Computed values

Within r2SCAN+rVV10, the (10-11) surface of trigonal RaAs₂O₆ (P-31m) (3.5 Å thick) is found to have an electron affinity (EA) of 2.6 eV.

The (100) surface of BaH2TeO2F4 (Pmn21) (12.3 Å film) was studied in rMS-RPBEl, where its electron affinity (EA) equals 1.6 eV.